First-principles data

gamma-InSe (space group R3m), sheet, 2 layers / r2SCAN+D4 / electron effective mass: 0.17 m_0
Ag3Pt (space group Pm-3m) / r²SCAN (remark: doubtful) / density of states N(E) averaged over approximately E_F ± 0.2 eV: 0.258 states/eV per atom
AgCrTe2 (space group R3m), Te_Cr⁰ center, 28-atom supercell, referenced to the pure elements / PET-OMat-S (machine-learned potential) / E_f: 1.34 eV
ordered AlP0.2As0.6Sb0.2 (space group R3m), (11-20) surface plane, t_film = 4.0 Å / r²SCAN / mean nearest-neighbor separation: 2.385 Å / z_max − z_min of the slab's atomic positions: 3.026 Å / minimum nearest-neighbour distance: 2.288 Å
SnPbGe2 (space group Pmn21), (1 0 0) surface plane, t_film = 6.6 Å / PBEsol / E_surf: 0.65 J m-2
ordered Al0.5Ga0.5Cl3, Pb_Ga center in a sheet, on 1 of 4 sublattice sites / PBEsol / total spin moment per cell: 1 μB / maximum atom-resolved spin moment: 0.192 μB
GdFe2Sb2 (space group I4/mmm), (1 0 1) surface plane, t_film = 7.5 Å / PBE / mean nearest-neighbor separation: 2.546 Å / z_max − z_min of the slab's atomic positions: 7.069 Å / minimum nearest-neighbour distance: 2.482 Å
Sn2Ge2Se3Te (space group Pm), sheet, 2 layers / PBEsol (remark: doubtful) / ionization potential (IP): 4.26 eV